Compound	Theory	Volumetric mass density [g/cm^3]	Decomposition energy (negative if stable) [meV atom⁻¹]	Cohesive energy per atom [eV/atom]	Density of states at the Fermi level [per eV per atom]	experiment
α-Si3Ta5	DFT-r2SCAN	13.03	52	7.30	0.41	density = 13.06 g/cm³ (given as specific gravity)